Simulation summary

According to r2SCAN, LiBa2CuSb2 (P-6m2) has an E_f of -1.0 eV/atom.